With r2SCAN+rVV10, we obtain for the reaction O-H* + MoO2Cl2 → O-MoO2Cl* + HCl at a full inhibitor layer of pinacolborane (bound by HBpin + H* → BC6H12O2* + H2; 2.8 per nm²), less one molecule per cell, on a-SiO2 with an OH site density of 4.1 sites/nm² (slab cell with a surface area of 1.45 nm²) (remark: one patch of a glass that a learned potential made; the slab has a lower form) a Bader partial charge on the reacting O atom in the transition-state structure of -1.41 e, a Bader partial charge on the reacting H atom in the transition-state structure of 0.50 e, a Bader partial charge on the reacting Mo atom in the transition-state structure of 2.59 e and a Bader partial charge on the reacting Cl atom in the transition-state structure of -0.54 e.